## Langmuir-Hinshelwood step hfac* + CH$_{3}$OH* → Hhfac* + CH$_{3}$O* on Rh(100), Hhfac: hexafluoroacetylacetone (enol), hfac: hexafluoroacetylacetonate
r2SCAN+rVV10//rev-vdW-DF2 results
remark: not checked against measurements
reaction energy (each species adsorbed separately): -0.44 eV